r²SCAN predicts that iron on the tin site (Fe_Sn) in C2Ge3Si3Sn2 in C2 (1 in 6) has a lattice constant a of 11.21 angstrom, a b of 5.229 angstrom, a c-axis length of 8.196 angstrom, a mean shortest interatomic distance from the doping site of 2.028 angstrom and a per-atom volume change ΔV/V_0 of -2.589 %.